Simulation summary

vdW-DF-cx run on Nb4Mn in I4/m finished: mean density of states in a window of roughly ±0.2 eV centred on E_F = 0.912 states/eV per atom